Calculated properties

Q: What does SevenNet-l3i5 (machine-learned potential) give for AlB2-type NbB<sub>2</sub> in #191?
A: The lowest zone-center optical phonon frequency (negative if imaginary) is 336.2 cm^-1.

Task: estimate the r²SCAN result for PdIn in #164 (remark: doubtful).
Answer: mean Fermi speed 6.429 10⁵ m/s